amorphous HfO$_2$ surface with 6.7 OH nm⁻², etch step *Hf + *OH + HCl(g) + H2O(g) → *Hf-Cl + H2O(g) + H2O(g) (HCl turning OH into H2O, with H2O as the proton's relay), 1.19 nm² cell by r2SCAN+rVV10 (remark: one patch of a glass that a learned potential made) -> bond distance of the new Hf–Cl bond in the final state 2.50 angstrom